Simulation summary

## Ti5Pd2NiSi8 in Pm, +2% biaxial strain in the (001) plane
PET-OMat-S (machine-learned potential) results
strain energy: 7.857 meV/atom
mean in-plane stress (negative in compression): 4.142 GPa

## TeSe3O8 in Pm, monoclinic, +2% [010] uniaxial strain
PET-OMAD-S+D3(BJ) (machine-learned potential) results
strain energy: 2.078 meV/atom
uniaxial stress (tension positive): 2.380 GPa

## Al2MgGeO6 in P-3m1, trigonal, -2.4% (0001) biaxial strain, out-of-plane dimension fixed
PET-OMAD-S+D3(BJ) (machine-learned potential) results
strain energy: 17.29 meV/atom
mean in-plane stress (negative in compression): -11.65 GPa

## Ti4RuAu in P4/mmm, +3.6% uniaxial strain along [001]
PBEsol results
remark: doubtful
strain energy: 6.637 meV/atom

## Cu5Pt4Co3 in P3m1, trigonal, +1.5% [11-20] uniaxial strain
EAM (force field) results
strain energy: 1.036 meV/atom
uniaxial stress (tension positive): 1.693 GPa

## HfLu2SrO6 in R-3, rhombohedral, biaxial ε_∥ = +1%, (0001) plane
PBEsol results
strain energy: 2.551 meV/atom
mean in-plane stress (negative in compression): 3.028 GPa

## RuV5Ge2 in P-4m2, tetragonal, [100] axis strained by -2.4%, remaining dimensions unchanged
MACE-MPA-0 (machine-learned potential) results
strain energy: 7.730 meV/atom
uniaxial stress (tension positive): -8.064 GPa

## cubic SrVO3 in Pm-3m, +2.25% shear strain between [110] and [001]
PBEsol results
remark: doubtful
strain energy: 1.932 meV/atom
tangential stress: 2.656 GPa

## Ca3SiO in Pnma, orthorhombic, -1.5% [100] uniaxial strain
vdW-DF2 results
strain energy: 1.583 meV/atom
uniaxial stress (tension positive): -1.520 GPa

## Sn3Au3CuAg in P3m1, trigonal, biaxial ε_∥ = -1.5%, (10-10) plane
r2SCAN results
remark: doubtful
strain energy: 2.428 meV/atom

## Al2Ga4P3As3 in Pm, monoclinic, +1.2% [100] uniaxial strain
PET-OMat-S (machine-learned potential) results
strain energy: 1.138 meV/atom
uniaxial stress (tension positive): 1.348 GPa

## Zn3Hg3SSe5 in P3m1, trigonal, biaxial ε_∥ = +3.6%, (0001) plane
Stillinger-Weber (force field) results
strain energy: 22.41 meV/atom
mean in-plane stress (negative in compression): 3.917 GPa